DFT results

At the HSE06 on r²SCAN geometries level, an O atom (bonded to 2 In, 1 Ga and 1 Zn; 3.75 Å from the defect) at an O vacancy (charge +2; the missing O was bonded to 1 In, 1 Ga and 1 Zn; nearest metals In at 2.1 Å, Ga at 2.3 Å, Zn at 2.4 Å, In at 3.0 Å and In at 3.4 Å) in InGaZnO₄ in the amorphous phase (remark: such values missed their lab check; a learned potential made the glass) shows a ¹⁷O quadrupole coupling constant (C_Q) of -1.99 MHz.